Formula & Functional & Remark & Result \\
\hline
germanium titanium oxide glass (Ti/(Ge+Ti) = 0.5) & r²SCAN+rVV10 & a learned potential made the glass & mass density (ρ) 3.866 g/cm3; Young's modulus of elasticity 69.3 GPa; average coordination number of the cations 4.69; mean bond distance 1.826 angstrom; formation energy -2.48 eV atom⁻¹ \\
Co–Sc–B glass (55 at.% Co, 10 at.% Sc and 35 at.% B) & r2SCAN meta-GGA & a learned potential made the glass & mass density (ρ) 6.887 g/cm3; average atomic coordination 11.6; mean bond distance 2.390 angstrom; formation energy -0.163 eV atom⁻¹ \\
amorphous Ga30Si11Te59 & r²SCAN+rVV10 & a learned potential made the glass & mass density (ρ) 4.992 g/cm3; Young's modulus of elasticity 28.5 GPa; average atomic coordination 3.10; mean bond distance 2.623 angstrom; formation energy -0.197 eV atom⁻¹ \\
SnSiGaOx glass (Sn:Si:Ga = 50:28:22) & r²SCAN+rVV10 & a learned potential made the glass & mass density (ρ) 5.071 g/cm3; Young's modulus of elasticity 97.9 GPa; average coordination number of the cations 5.01; mean bond distance 1.927 angstrom; formation energy -2.09 eV atom⁻¹ \\
Si-Al-Zr-O-N glass (cation ratio Si:Al:Zr = 65:21:14, N/(N+O) = 0.51) & r²SCAN+rVV10 & a learned potential made the glass & mass density (ρ) 3.357 g/cm3; Young's modulus of elasticity 171 GPa; average coordination number of the cations 4.33; mean bond distance 1.821 angstrom; formation energy -2.07 eV atom⁻¹ \\
zinc gallium indium oxide glass (Zn0.52Ga0.36In0.12O1.24) & r²SCAN+rVV10 & a learned potential made the glass & mass density (ρ) 5.624 g/cm3; Young's modulus of elasticity 102 GPa; average coordination number of the cations 4.42; mean bond distance 1.974 angstrom; formation energy -1.76 eV atom⁻¹ \\
hafnium tellurium oxide glass (Hf/(Hf+Te) = 0.42) & r²SCAN+rVV10 & a learned potential made the glass & mass density (ρ) 6.578 g/cm3; Young's modulus of elasticity 62.7 GPa; average coordination number of the cations 4.92; mean bond distance 2.032 angstrom; formation energy -2.19 eV atom⁻¹ \\
InHfGaSiOx glass (In:Hf:Ga:Si = 76:14:5:5) & r²SCAN+rVV10 & a learned potential made the glass & mass density (ρ) 6.987 g/cm3; Young's modulus of elasticity 112 GPa; average coordination number of the cations 5.59; mean bond distance 2.126 angstrom; formation energy -2.16 eV atom⁻¹ \\
BaTeOx glass (Ba:Te = 13:87) & r²SCAN+rVV10 & a learned potential made the glass & mass density (ρ) 5.581 g/cm3; Young's modulus of elasticity 39.6 GPa; average coordination number of the cations 4.71; mean bond distance 2.191 angstrom; formation energy -1.33 eV atom⁻¹ \\
SiCaBYOx glass (Si:Ca:B:Y = 50:26:13:11) & r²SCAN+rVV10 & a learned potential made the glass & mass density (ρ) 2.943 g/cm3; Young's modulus of elasticity 70.8 GPa; average coordination number of the cations 4.75; mean bond distance 1.978 angstrom; formation energy -3.15 eV atom⁻¹ \\
amorphous Zr76Ba17Ti7 oxide & r²SCAN+rVV10 & a learned potential made the glass & mass density (ρ) 5.364 g/cm3; Young's modulus of elasticity 113 GPa; average coordination number of the cations 6.66; mean bond distance 2.268 angstrom; formation energy -3.59 eV atom⁻¹ \\
amorphous As15Se85 & a learned potential & - & mass density (ρ) 4.136 g/cm3; atomic number density 31.79 atoms/nm³; average coordination number Z 2.152 \\
Co–Ni–Hf glass (63 at.% Co, 23 at.% Ni and 14 at.% Hf) & r2SCAN meta-GGA & a learned potential made the glass & mass density (ρ) 10.29 g/cm3; average atomic coordination 12.4; mean bond distance 2.582 angstrom; formation energy -0.0550 eV atom⁻¹ \\
SiBOx glass (Si:B = 65:35) & r²SCAN+rVV10 & a learned potential made the glass & mass density (ρ) 2.078 g/cm3; Young's modulus of elasticity 44.0 GPa; average coordination number of the cations 3.65; mean bond distance 1.546 angstrom; formation energy -2.83 eV atom⁻¹ \\
SiBAlOx glass (Si:B:Al = 45:32:23) & r²SCAN+rVV10 & a learned potential made the glass & mass density (ρ) 2.187 g/cm3; Young's modulus of elasticity 54.9 GPa; average coordination number of the cations 3.71; mean bond distance 1.588 angstrom; formation energy -2.85 eV atom⁻¹ \\
Ge–S glass (17 at.% Ge and 83 at.% S) & r²SCAN+rVV10 & a learned potential made the glass & mass density (ρ) 2.341 g/cm3; Young's modulus of elasticity 10.9 GPa; average atomic coordination 2.34; mean bond distance 2.164 angstrom; formation energy -0.103 eV atom⁻¹ \\
Zr–Y–Al glass (61 at.% Zr, 29 at.% Y and 10 at.% Al) & r2SCAN meta-GGA & a learned potential made the glass & mass density (ρ) 5.552 g/cm3; average atomic coordination 12.1; mean bond distance 3.280 angstrom; formation energy 0.0518 eV atom⁻¹ \\
InSe glass (atomic ratio In:Se = 20:80) & r²SCAN+rVV10 & a learned potential made the glass & mass density (ρ) 4.876 g/cm3; Young's modulus of elasticity 20.3 GPa; mean bond distance 2.579 angstrom; formation energy -0.220 eV atom⁻¹ \\
Ge–Sb–Te–Se glass (21 at.% Ge, 45 at.% Sb, 26 at.% Te and 8 at.% Se) & r²SCAN+rVV10 & a learned potential made the glass & mass density (ρ) 5.756 g/cm3; Young's modulus of elasticity 27.2 GPa; average atomic coordination 2.96; mean bond distance 2.763 angstrom; formation energy 0.0557 eV atom⁻¹ \\
GaSnOx glass (Ga:Sn = 89:11) & r²SCAN+rVV10 & a learned potential made the glass & mass density (ρ) 5.476 g/cm3; Young's modulus of elasticity 120 GPa; average coordination number of the cations 4.79; mean bond distance 1.916 angstrom; formation energy -1.98 eV atom⁻¹ \\
Ge–Se–S glass (27 at.% Ge, 33 at.% Se and 40 at.% S) & r²SCAN+rVV10 & a learned potential made the glass & mass density (ρ) 3.311 g/cm3; Young's modulus of elasticity 12.2 GPa; average atomic coordination 2.54; mean bond distance 2.286 angstrom; formation energy -0.192 eV atom⁻¹ \\
Fe–Si–P glass (75 at.% Fe, 10 at.% Si and 15 at.% P) & r2SCAN meta-GGA & a learned potential made the glass & mass density (ρ) 6.934 g/cm3; average atomic coordination 12.1; mean bond distance 2.556 angstrom; formation energy -0.121 eV atom⁻¹ \\
amorphous Si90Ca10 oxynitride with 17% N & r²SCAN+rVV10 & a learned potential made the glass & mass density (ρ) 2.528 g/cm3; Young's modulus of elasticity 95.4 GPa; average coordination number of the cations 4.22; mean bond distance 1.765 angstrom; formation energy -2.64 eV atom⁻¹ \\
amorphous Hf13Te87 oxide & r²SCAN+rVV10 & a learned potential made the glass & mass density (ρ) 5.916 g/cm3; Young's modulus of elasticity 52.3 GPa; average coordination number of the cations 4.29; mean bond distance 1.984 angstrom; formation energy -1.44 eV atom⁻¹ \\
Fe–Si–B glass (66 at.% Fe, 19 at.% Si and 15 at.% B) & r2SCAN meta-GGA & a learned potential made the glass & mass density (ρ) 6.754 g/cm3; average atomic coordination 12.0; mean bond distance 2.479 angstrom; formation energy -0.0681 eV atom⁻¹ \\
Fe–Si–B glass (79 at.% Fe, 9 at.% Si and 12 at.% B) & r2SCAN meta-GGA & a learned potential made the glass & mass density (ρ) 7.154 g/cm3; average atomic coordination 12.3; mean bond distance 2.512 angstrom; formation energy -0.00109 eV atom⁻¹ \\
GeWHfOx glass (Ge:W:Hf = 59:22:19) & r²SCAN+rVV10 & a learned potential made the glass & mass density (ρ) 4.981 g/cm3; Young's modulus of elasticity 48.1 GPa; average coordination number of the cations 4.59; mean bond distance 1.852 angstrom; formation energy -2.18 eV atom⁻¹ \\
SiLaOx glass (Si:La = 67:33) & r²SCAN+rVV10 & a learned potential made the glass & mass density (ρ) 3.910 g/cm3; Young's modulus of elasticity 73.1 GPa; average coordination number of the cations 5.05; mean bond distance 2.049 angstrom; formation energy -3.26 eV atom⁻¹ \\
amorphous Hf80Mg20 oxynitride with 41% N & r²SCAN+rVV10 & a learned potential made the glass & mass density (ρ) 8.981 g/cm3; Young's modulus of elasticity 156 GPa; average coordination number of the cations 5.65; mean bond distance 2.120 angstrom; formation energy -2.75 eV atom⁻¹ \\
indium gallium aluminum oxide glass (Ga/(In+Ga+Al) = 0.3, Al/(In+Ga+Al) = 0.16) & r²SCAN+rVV10 & a learned potential made the glass & mass density (ρ) 5.964 g/cm3; Young's modulus of elasticity 116 GPa; average coordination number of the cations 5.16; mean bond distance 2.039 angstrom; formation energy -2.06 eV atom⁻¹ \\
Ag–Si–Te glass (20 at.% Ag, 22 at.% Si and 58 at.% Te) & r²SCAN+rVV10 & a learned potential made the glass & mass density (ρ) 5.669 g/cm3; Young's modulus of elasticity 31.4 GPa; average atomic coordination 3.59; mean bond distance 2.711 angstrom; formation energy 0.0350 eV atom⁻¹ \\
amorphous Sn37Zn25Si20Ga18 oxide & r²SCAN+rVV10 & a learned potential made the glass & mass density (ρ) 5.293 g/cm3; Young's modulus of elasticity 101 GPa; average coordination number of the cations 4.95; mean bond distance 1.953 angstrom; formation energy -2.02 eV atom⁻¹ \\